Q: What does r²SCAN+rVV10 give for Cl3TlV [P63/mmc]?
A: The net magnetic moment μ is 0.00 μ_B/atom.

Task: estimate the r2SCAN result for AsO3Y [P21/m].
Answer: net magnetic moment μ 0.00 μ_B/atom

Task: estimate the r2SCAN result for Ge2Sb2Zr5 [Cmcm].
Answer: net magnetic moment μ 0.00 μ_B/atom

Q: What does r2SCAN give for Hf2N3Sc2 [C2/m]?
A: The net magnetic moment μ is 0.00 μ_B/atom.